DFT results

With rev-vdW-DF2, we obtain for the band of the rock of SiH2 bonded to Ge and Si (mixed with the motion of the slab's own bonds; one mode per cell) at the reacting site before the step SiH2* → SiH* + H* (bridging neighbouring atoms of two dimers in one row (Si and Ge)) on otherwise bare Si(001)-2×1 (2.4 nm² surface cell) (remark: not checked against measurements) an IR band intensity per simulation cell (electric field along the surface normal) of 0.6 km/mol.
With r2SCAN+rVV10, we obtain for the band of the wag of SiH2 bonded to two O (mixed with the Si-O stretch of OH bonded to Si; one mode per cell) at the reacting site after the step O-SiH3* + H2O → O-SiH2(OH)* + H2 (earlier: SiH3(NiPr2) binds at O-H and loses NiPr2 as HNiPr2) on hydroxylated α-cristobalite SiO2(101) (single silanols, 4.9 OH/nm²) (1.6 nm² surface cell) (remark: not checked against measurements; the product may have lower forms) an IR band intensity per simulation cell (electric field along the surface normal) of 8.2 km/mol.